Calculated properties

1. ThAu (Cmcm), Ba substituting for Th, 1 in 12: PET-OMat-S (machine-learned potential) substitution energy 0.8 eV
2. SiGe3 (P-4m2), P substituting for Si, 1 in 8: DFT-PBEsol lattice constant a 3.974 Å, lattice constant c 5.600 Å, mean distance from the doped site to its 4 nearest neighbours 2.420 Å, change in volume per atom 0.458 %
3. HfSSe (P3m1), v(Hf)⁰, calculated in a cell of 27 atoms: PBE+D3(BJ) mean outward shift of the defect site's first shell of neighbours 0.191 Å, largest shift of a host atom 1.019 Å
4. SiO2 (P1), Al(Si) (site 1 of 4), on 1 of 8 sublattice sites: DFT-PBEsol net spin moment of the cell 1 μB, largest spin moment on one atom 0.229 μB